Computed values

## C18H16O2 in P2_1/c, no. 14
SevenNet-l3i5+D3(BJ) (machine-learned potential) results
remark: doubtful: it relaxed to a cell whose proportions differ from the given one's by over 8%
mean atomic volume: 9.2 A^3/atom

## half-Heusler CuMgSb, (001)-plane biaxial strain: +3%
DFT-LDA results
electronic DOS in a window of about ±0.2 eV centered on the Fermi energy: 0.158 states/eV per atom
average v_F: 6.471 10⁵ m/s
E(ε) − E(0): 12.33 meV per atom
mean in-plane stress σ_∥ (positive = tensile): 3.251 GPa

## Hf2In4SiO12 in P1, no. 1
r2SCAN meta-GGA results
heat of formation: -2.59 eV per atom

## Ni3Mo in P6_3/mmc, no. 194
TM results
remark: doubtful: it includes the strain energy of another functional's geometry
heat of formation: -0.02 eV per atom

## WO2 (tungsten(IV) oxide) in I4_1/amd, no. 141
rev-vdW-DF2 results
remark: doubtful
electronic DOS in a window of about ±0.2 eV centered on the Fermi energy: 0.288 states/eV per atom
ΔE (vs. R3m phase): 133.3 meV per atom

## Pb2LaBiO6 in C2/m
G0W0+BSE results
refractive index n at 589 nm with electron-hole interaction: 2.544

## La8Sb3As2S3 in C2/m, no. 12, uniaxial [001] strain of -1%
r2SCAN meta-GGA results
electronic DOS in a window of about ±0.4 eV centered on the Fermi energy: 0.370 states/eV per atom
E(ε) − E(0): 0.802 meV per atom
uniaxial stress σ (positive in tension): -0.833 GPa

## As8Te3 in R-3m, -1.5% biaxial strain in the (0001) plane
r²SCAN+D3(BJ) results
lattice parameter a: 3.824 Å
c-axis lattice parameter: 62.65 Å
calculated density: 6.166 g/cm³
average nearest-neighbor distance: 2.659 Å
distance from tellurium to the closest atom in its first coordination shell: 2.766 Å
longest Te–neighbour distance in the first coordination sphere: 2.932 Å

## ZrMgK2Se3S in C2/m, no. 12, 44% unlike-species pairs, C2/m ordering
SCAN+rVV10 results
remark: doubtful: it includes the strain energy of another functional's geometry
relative energy vs. Pm ordering: 8.214 meV per atom

## Cu3As2O8 in P-1, no. 2
r2SCAN meta-GGA results
remark: not the ground state
heat of formation: -1.07 eV per atom
lab value: Cu3As2O8 (P21/c): formation enthalpy -1522.6 kJ/mol (298 K)

## CrBaSe3 in Pm-3m, no. 221
r2SCAN meta-GGA results
remark: not the ground state
lowest optical phonon frequency at Γ (imaginary shown as negative): -100.4 cm-1

## PdHfP in P-62m, no. 189
r2SCAN meta-GGA results
heat of formation: -1.03 eV per atom

## HfCr2C2 in R-3m
MS-PBEl results
remark: doubtful: a missing or small moment may come from starting with too little spin, or none
electronic DOS in a window of about ±0.2 eV centered on the Fermi energy: 0.782 states/eV per atom

## CdZnS2 in Amm2
r2SCAN meta-GGA results
energy at which optical absorption first reaches 10 per micrometre: 2.897 eV
reflectance R at λ = 589 nm: 24.47 %
n(589 nm): 2.957
optical constant k at λ = 589 nm: 0.047
n(193 nm): 2.148

## SrMnP in P4/nmm, at 4.5 GPa
HSE06 hybrid DFT results
remark: doubtful: the cell isn't fully relaxed
computed energy gap: 0.00 eV

## Ru2Mo2W in I4mm, no. 107
PET-OMat-S (machine-learned potential) results
mean atomic volume: 15.4 A^3/atom